Simulation summary

cubic BiIrSe (space group P2_13, #198) | DD-r²SCANH with spin-orbit coupling | computed band gap: 0.83 eV
MgCu2-type W2Zr | GGA-PBEsol | computed band gap: 0.00 eV; vs lab value: band gap = 0 eV (a metal, no gap)